Calculated properties

When ZnSnS (#156) (at the lattice parameters of HgSnS) is calculated with r2SCAN, the average nearest-neighbor distance is 2.726 angstrom and the mean Zn-site bond distance (CN = 6) is 2.829 angstrom.
When Sn6S5 (#12) (at the lattice parameters of Pb6S5) is calculated with PBEsol, the average nearest-neighbor distance is 2.732 angstrom and the mean Sn-site bond distance (CN = 5) is 2.937 angstrom.
When CaScMn2Ge2 (#164) (++− spin pattern) is calculated with PBEsol, the average nearest-neighbor distance is 2.659 angstrom.
When Ba2SrTi3O9 (Cm) (+3% shear strain between [001] and [100]) is calculated with r2SCAN, the average nearest-neighbor distance is 2.063 angstrom, the minimum first-shell distance around Ti is 1.882 angstrom and the largest Ti–ligand distance in the first coordination shell is 2.129 angstrom.
We ran PBEsol on Ni2CoCuIn2 (#156) (at the lattice parameters of Ni2AgCuIn2) and found that its average nearest-neighbor distance is 2.636 angstrom and its mean Co-site bond distance (CN = 14) is 2.846 angstrom.
We ran HSE06 on ordered Ga0.4Sc0.6N (#12) (at the lattice parameters of Ga2Al3N5) and found that its average nearest-neighbor distance is 2.020 angstrom and its mean Sc-site bond distance (CN = 6) is 2.069 angstrom.
When V5Ir (#65) ((100) plane strained biaxially by +3%, remaining dimensions unchanged) is calculated with r2SCAN, the average nearest-neighbor distance is 2.619 angstrom, the minimum first-shell distance around V is 2.612 angstrom and the largest V–ligand distance in the first coordination shell is 3.066 angstrom.
We ran r2SCAN on Ta2Cr3C2N3 (P3m1) (on the lattice of Ta2Mo3C2N3) and found that its average nearest-neighbor distance is 2.161 angstrom and its mean Cr-site bond distance (CN = 6) is 2.145 angstrom.
We ran r2SCAN+rVV10 on ordered ZrS0.5Te1.5 (#6) (at the lattice parameters of Ti2STe3) and found that its average nearest-neighbor distance is 2.690 angstrom and its mean first-shell distance at the Zr site is 2.525 angstrom.
When ordered Zr0.5Ti0.5Ir3 (#225) (uniaxial [001] strain of +1.6%, laterally clamped) is calculated with r2SCAN, the average nearest-neighbor distance is 2.765 angstrom, the minimum first-shell distance around Ir is 2.765 angstrom and the largest Ir–ligand distance in the first coordination shell is 2.787 angstrom.
We ran HSE06+D3 on C2H12Ga2N2 (#14) (under +0.75% shear between [001] and [010]) and found that its average nearest-neighbor distance is 1.228 angstrom, its minimum first-shell distance around Ga is 1.569 angstrom and its largest Ga–ligand distance in the first coordination shell is 1.584 angstrom.
When Ti3Ru2Ir (I4/mmm) (+2.4% biaxial strain in the (001) plane, other dimensions held) is calculated with r2SCAN, the average nearest-neighbor distance is 2.700 angstrom, the minimum first-shell distance around Ti is 2.696 angstrom and the largest Ti–ligand distance in the first coordination shell is 3.151 angstrom.